| Compound | Symmetry | Case | Theory | Remark | Result |
|---|---|---|---|---|---|
| NaGaO2 (sodium gallate) | I-42d | (110) slab, d_slab = 7.3 Å | DFT (LDA) | doubtful: it includes the strain energy of another functional's geometry | surface formation energy 1.3 J m⁻² |
| Ca2Mg3Ir | P63/mmc | (10-10) slab, d_slab = 15.3 Å | DFT-HSE06 | - | work function 2.9 eV |
| ZrIrSi | Pnma | (100) slab, d_slab = 6.5 Å | DFT-PBEsol | - | work function 4.7 eV |
| CuGaSTe | Cc | - | MACE-MPA-0 (machine-learned potential) | without LO-TO splitting | maximum zone-center phonon frequency (no LO-TO splitting) 282 cm^-1 |
| PtPdTe2Se2 | Pc | (010) surface, 6.5 Å film | DFT-PBEsol | - | surface formation energy 0.4 J m⁻² |
| MoPt2Ge3 | Pmc21 | (110) slab, d_slab = 10.1 Å | DFT-PBEsol | - | surface formation energy 1.7 J m⁻² |
| Ce2S3 (cerium sesquisulfide) | - | (001)-oriented slab, around 8 angstroms thick, outermost sulfur swapped out for selenium | DFT-PBEsol | - | N(E) within ~0.2 eV of E_F 2.919 states/eV per atom; spin polarisation of the electronic states near the Fermi level 92.26 %; largest local spin magnetic moment μ_spin 0.873 μB |
| PdGaAl | I4mm | substitutional Zn impurity at the Ga site (Zn(Ga)), 1 of 9 replaced | DFT-PBEsol | - | N(E) within ~0.4 eV of E_F 0.238 states/eV per atom |